Computed values

formula	space group	functional	result
AuSc4C2P	P-6m2	r2SCAN meta-GGA	Re εr at 633 nm wavelength 15; imaginary part of the dielectric function at 633 nm 23
ZrMn2Na3Se6	C2/m	r2SCAN meta-GGA	manganese electric field gradient (Vzz) 0.63 ×10²¹ V/m²; electric field gradient asymmetry η at the manganese nucleus 0.03; absolute value of the nuclear quadrupole coupling constant of manganese 5.01 MHz; highest NQR transition frequency for Mn 1.50 MHz; zirconium electric field gradient (Vzz) 2.78 ×10²¹ V/m²; electric field gradient asymmetry η at the zirconium nucleus 0.09